{"formula": "WMo3S6Se2", "sg": "Imm2", "xc": "HISS", "computed widest gap near the Fermi level [eV]": 1.157, "computed gap between filled and empty levels [eV]": 1.157}
{"formula": "ZnCu₂GeTeSe₃", "sg": "Cm", "xc": "r²SCAN", "density of states within about 0.4 eV of the Fermi level [states/eV per atom]": 0.096, "energy of mixing from Cu2ZnGeTe4 and Cu2ZnGeSe4 in the I-42m structure [meV/atom]": 12.56}
{"formula": "GeSb₂Te₄", "sg": "R3̄m", "case": "(101̄1) facet, d_slab = 11.0 Å", "xc": "DFT-LDA", "density of states within about 0.2 eV of the Fermi level [states/eV per atom]": 0.271}
{"formula": "AgAlTe2", "sg": "I-42d", "case": "Be substituting for Ag, 1 in 10", "xc": "GGA-PBEsol", "remark": "doubtful", "substitution energy [eV]": 1.07}
{"formula": "In₂Ta₃Se₆", "sg": "R32", "case": "(101̄1) facet, d_slab = 5.0 Å", "xc": "PET-OMat-S (machine-learned potential)", "surface energy [J/m2]": 0.61}
{"formula": "CrMoAs₄", "sg": "Cm", "xc": "GGA-PBEsol", "volume [Å³/atom]": 15.7}
{"formula": "Ir₃VCa₂", "sg": "P6₃/mmc", "case": "neutral vacancy on the calcium sublattice, 36-atom supercell, referenced to the pure elements", "xc": "HSE", "remark": "doubtful: it includes the strain energy of another functional's geometry", "defect formation energy [eV]": 2.80}
{"formula": "Zr₃C₂", "sg": "R3̄m", "case": "(112̄0) facet, d_slab = 9.9 Å", "xc": "r2SCAN+SOC", "surface energy [J/m2]": 2.66}
{"formula": "PdPtTe₂Se₂", "sg": "Pc", "xc": "SevenNet-0 (machine-learned potential)", "shear modulus (Hill average) [GPa]": 7.62, "Young's modulus (Hill average) [GPa]": 22.14, "Poisson's ratio (Hill average)": 0.453, "longitudinal speed of sound in a polycrystal [km/s]": 3.166, "transverse speed of sound in a polycrystal [km/s]": 0.933, "elastic Debye temperature [K]": 112.0}
{"formula": "Rb2Cu2STe", "sg": "Amm2", "case": "As substituting for S, 1 in 6", "xc": "SOGGA", "computed widest gap near the Fermi level [eV]": 1.109, "computed gap between filled and empty levels [eV]": 0.128}
{"formula": "Hf4GaN2", "sg": "P21/m", "case": "neutral Ga vacancy, 28-atom cell, from the pure elements", "xc": "GGA-PBEsol", "remark": "doubtful: it relaxed to a cell whose proportions differ from the given one's by over 8%", "defect formation energy [eV]": 1.97}
{"formula": "Bi₃Ba", "sg": "Pm3̄m", "case": "(111) facet, d_slab = 8.8 Å", "xc": "TASK", "work function [eV]": 3.00}